ordered In0.5Al0.5N (R-3m, #166)
functional: DFT-PBEsol
cell volume per atom: 10.4 Å^3/atom